Calculated properties

Calculations on Mo9 Ta2 [C2/m] (+0.75% [001]/[010] shear strain) with PET-OMat-S (machine-learned potential) yield a strain energy per atom of 0.259 meV per atom and a τ_shear of 0.667 GPa.

With PET-OMat-S (machine-learned potential), we obtain for C3 Lu1 N1 Y7 [R3m] (under 1.5 GPa pressure) an atomic volume of 21.6 A^3/atom.

With r²SCAN+rVV10, we obtain for TiV2W [Immm] a mean density of states in a window of roughly ±0.2 eV centred on EF of 1.269 states/eV per atom and a ⟨vF⟩ of 3.232 10⁵ m/s.

With WC, we obtain for InAlSbAs [R3m] a calculated energy band gap of 0.00 eV.